Gd-doped polar orthorhombic HfO2 (Pca2₁) with Gd on 12.5% of cation sites and charge-compensating vacancies on 3.12% of O sites, (001) film with ε_xx = ε_yy = 0% in the film plane, one Hf28Gd4O62 SQS supercell, homogeneous reversal, former spacer layers carrying the polarization afterwards and former polar layers acting as spacers by r2SCAN (remark: the same calculation in r2SCAN+rVV10 missed its lab check; real films switch at far lower fields) => forward intrinsic coercive field (maximum-slope estimate from the switching path) 9.7 MV/cm, ideal coercive field from the steepest point of the switching energy profile, backward 2.3 MV/cm